DFT results

| Compound | System | Method | Remark | Result |
|---|---|---|---|---|
| acid dissociation [VO2(C2H4O2)(H2O)3]⁺(aq) ⇌ [VO(C2H3O2)(OH)2(H2O)](aq) + H2O + H⁺(aq) | ligand, in any protonation state: acetate | ωB97M-V/SMD//B3LYP-D4 with no outer waters and a literature proton hydration energy | this method missed its lab check; the method's mean absolute error on like measurements is 4.1 log units | acid ionization constant (pK_a) at 25 °C -7.3; ΔrG° at 25 °C -41.7 kJ/mol |
| MoF3(ads) → MoF2(ads) + F(ads) on the Mo(110) surface | - | rev-vdW-DF2 | this method puts whole depositions too far uphill | reaction energy with each species adsorbed separately -0.44 eV |